r2SCAN-L run on ordered InP0.6As0.4 (space group C2/m), Se incorporated on the P sublattice (site 2 of 2), 1 in 9 (remark: doubtful: it includes the strain energy of another functional's geometry) finished: energy of substitution = -1.29 eV
SCAN+rVV10 run on As3 In4 N1 (space group P21), neutral vacancy on the As sublattice (site 1 of 3), 32-atom cell, from the pure elements (remark: doubtful: it includes the strain energy of another functional's geometry) finished: E_f = 1.26 eV